Calculated properties

crystal; space group; case; theory; remark; result
LaNi2Si2(100) surface; I4/mmm; 6.1 Å film; PBE; doubtful: it includes the strain energy of another functional's geometry; surface energy 1.44 J m-2
In3AlGa2P3As3; Cm; -; RPBE; doubtful: it includes the strain energy of another functional's geometry; excess enthalpy over a mechanical mixture of R3m InAlPAs and R3m InGaPAs 1.857 meV per atom
CoSi2; -; (111) film, about 9 Å thick; PBEsol; -; electronic DOS in a window of about ±0.2 eV centered on the Fermi energy 0.653 states/eV per atom
N3Nb2Ti(010) surface; Cmcm; 22.9 Å film; PET-OMAD-S (machine-learned potential); -; surface energy 2.02 J m-2
AlLaO6Y2; R3; -; MACE-MPA-0+D3(BJ) (machine-learned potential); -; B_0 144 GPa
Al4HfO10Ti; Amm2; oxygen-site nitrogen (NO) (next to 2 Al and 2 Hf), 10% N; B3LYP; -; "calculated largest energy gap near the Fermi level 2.145 eV; calculated HOMO-LUMO energy gap ΔE_HL 0.920 eV; total spin magnetic moment of the cell 0.999 μ_B; maximum spin magnetic moment on a single atom 0.556 μ_B"
HfZrCN; P4/mmm; (110) surface, 4.6 Å film; PBE; -; "average nearest-neighbor distance 2.230 Å; extent of the slab's atomic coordinates along the surface normal 2.426 Å; minimum distance between any two atoms 2.165 Å"
H2MnO2; -; neutral manganese-site vacancy (VMn) in a sheet, 35-atom cell; HSE06; not the ground state; "calculated largest energy gap near the Fermi level 2.156 eV; calculated HOMO-LUMO energy gap ΔE_HL 2.156 eV; total spin magnetic moment of the cell 28 μ_B; maximum spin magnetic moment on a single atom 4.596 μ_B"